Computed values

Calculations on the (102) surface of TiMoAs2 [Pmc21] with DFT-r2SCAN yield a surface energy of 1.5 J/m2.